Simulation summary

When WC (Fm-3m) is calculated with r2SCAN, the energy of formation is 0.32 eV/atom. Experiment gives WC (α, P-6m2) a formation enthalpy of -9.67 kcal/mol (298.15 K).

We ran r2SCAN0 on Y8Sc7CrO24 (P-1) and found that its energy of formation is -3.85 eV/atom.

When Ti2SrBaO6 (P4/mmm) is calculated with HSE06, the energy of formation is -3.25 eV/atom.

We ran HSE06+D3 on NbTl2OF5 (I4mm) and found that its energy of formation is -2.55 eV/atom.